Calculations on a sodium substitutional on gallium in zinc-blende gallium monoarsenide (F-43m) (defect charge of -2) with PBEsol (remark: its small supercell probably lowers the symmetry; rough, as an atom is too loosely held to be harmonic) yield a stretching force constant between Na and As (the 4 nearest As) of 4.4 eV/Å².